Calculated properties

Calculations on Al13Sr7 (P-3m1) with DFT (r2SCAN) yield a bulk elastic modulus of 47 GPa.